Simulation summary

compound  symmetry  experiment  method  mass per unit volume [g cm⁻³]  ΔE vs. competing phases [meV atom⁻¹]  cohesion energy [eV per atom]
BeNaAs  P4/nmm, #129  BeNaAs (Ni2In type, P63/mmc): density = 3.16 g/cm³ (directly measured density)  r²SCAN  3.44  25  3.09